Hg2 Mg4 Se1 Te5 (space group P3m1), -1.6% strain applied along the [11$\bar{2}$0] axis
functional: PET-OMat-S (machine-learned potential)
volume: 34.0 Å³ per atom

Ir1 Pb1 V1 (space group F$\bar{4}$3m)
functional: GGA-PBEsol
volume: 19.1 Å³ per atom

Al1 In1 O3 (space group R$\bar{3}$)
functional: r²SCAN
volume: 10.5 Å³ per atom

Al1 As1 B5 P5 (space group Pm)
functional: r²SCAN
volume: 13.4 Å³ per atom

Cu4 O4 S1 Se3 Y4 (space group P4mm)
functional: r²SCAN
volume: 16.1 Å³ per atom

Co1 Ge2 (space group I4/mcm)
functional: DFT-LDA
volume: 13.2 Å³ per atom

Ca3GaO (space group Pm-3m)
functional: r2SCAN+D4
volume: 21.5 Å³ per atom

SrCaAu2Al2 (space group P-3m1)
functional: HSE
volume: 23.9 Å³ per atom